Calculated properties

Formula, Symmetry, System, Functional, Remark, Result
Mn₃Ge, No. 194, -, DFT (PBEsol), -, volume 11.5 Å³ per atom
MnTiVO₄, No. 8, -0.8% biaxial strain in the (010) plane, DFT (PBEsol), -, longest distance from O to its first shell of neighbours 2.123 Å; strain normal to the (010) plane 0.659 %
K₃SbO₄, No. 218, "-4.5% biaxial strain in the (001) plane, other dimensions held", SCAN, doubtful, hole mass (harmonic mean over directions) 4.731 m_e
WIr₂Co, No. 139, spins up-up-down-down, r2SCAN meta-GGA, doubtful, energy relative to the parallel start 71.22 meV per Co atom
LiTaF₆ (lithium hexafluorotantalate), No. 132, -, r2SCAN meta-GGA, -, elastic constant C13 18.99 GPa; elastic constant C33 59.53 GPa; elastic constant C44 9.89 GPa; Poisson's ratio (Hill average) 0.346; longitudinal speed of sound in a polycrystal 3.227 km/s; transverse speed of sound in a polycrystal 1.567 km/s
Zr₅C₄O, No. 166, -, HSE12s, -, density of states within about 0.2 eV of the Fermi level 0.249 states/eV per atom
ZrSiC₂, No. 156, -0.75% biaxial strain in the (0001) plane, r2SCAN meta-GGA, -, lattice constant a 3.330 Å; lattice constant c 27.59 Å; density 4.491 g/cm³; mean distance to the nearest neighbour 1.962 Å; shortest distance from Si to its first shell of neighbours 1.847 Å; longest distance from Si to its first shell of neighbours 2.004 Å
Ge3Bi2Se3Te3, R3m, -, r²SCAN+rVV10, -, volume 28.3 Å³ per atom